Compound	Case	Theory	Remark	log10 k (k in s⁻¹, reaction from the adsorbed state, 25 °C)	log10 k (k in s⁻¹, reaction from the adsorbed state, 250 °C)	log10 k (k in s⁻¹, reaction from the adsorbed state, 600 °C)
SiO2 (amorphous) with 2.1 × 10¹⁴ OSiMe3/cm² and 2.1 × 10¹⁴ OH/cm²	etch step (*O)3Si(OH) + HF(g) + NH3(g) → (*O)2SiF(OH) + *OH + NH3(g) (HF breaking the Si-O back bond, with NH3 as the proton's relay), at the Si atom initially coordinated to four O atoms at 1.60, 1.61, 1.62 and 1.65 Å, breaking the 1.61 Å bond, 1.45 nm² supercell	transition-state theory on HSE06-D3(BJ)//r2SCAN+rVV10 with a CCSD(T) cluster correction	r2SCAN+rVV10 missed its lab check on barriers; a lower path may exist; a proton is already shared or passed in the adsorbed state; one patch of a glass that a learned potential made; one site of one small amorphous model; the products lie above the transition state	-13.1	-1.6	4.5